| Formula | Space group | System | Functional | Work function Φ [eV] |
|---|---|---|---|---|
| ZrYGe | I4/mmm, tetragonal | (100) surface, 8.2 Å thin film | vdW-DF3-opt1 | 3.5 |